Computed values

formula & case & theory & remark & formation energy at the most stable site in charge state +1 [eV] & energy of formation at the most favourable site (charge -1, only the hydride included at -1) [eV] & formation energy of a hydroxyl with two nearby trapped electrons at the most stable site in charge state -1 [eV] \\
\hline
interstitial H in amorphous InGaZnO4 & 168-atom sample no. 6, Fermi level at the conduction band minimum, against ½H2 & HISS & a learned potential made the glass; not checked against measurements & -0.70 & 0.52 & 0.17 \\